DFT results

Within r2SCAN meta-GGA, intergranular diffusion of S along the Σ9 (221)[1-10] symmetric tilt boundary in fcc Ir (remark: this method missed its lab check) is found to have an energy of substitutional S relative to the lowest-energy S configuration there of 0.00 eV, a relative energy of the substitutional S–vacancy pair on Ir sites, referenced to the most stable S state there of 0.56 eV and a S interstitial(cy) energy relative to the S ground-state configuration there of 0.15 eV.
S diffusion in bulk hcp Ru was studied in DFT (PBEsol) (remark: the same calculation in r2SCAN missed its lab check), where its energy of substitutional S relative to the lowest-energy S configuration there equals 0.00 eV, its relative energy of the substitutional S–vacancy pair on Ru sites, referenced to the most stable S state there equals 2.05 eV and its S interstitial(cy) energy relative to the S ground-state configuration there equals 2.24 eV.
Within DFT (PBEsol), S diffusion along the Σ19 (331)[1-10] symmetric tilt grain boundary in fcc Cu (remark: the same calculation in r2SCAN missed its lab check) is found to have an energy of substitutional S relative to the lowest-energy S configuration there of 0.02 eV, a relative energy of the substitutional S–vacancy pair on Cu sites, referenced to the most stable S state there of 0.54 eV and a S interstitial(cy) energy relative to the S ground-state configuration there of 0.00 eV.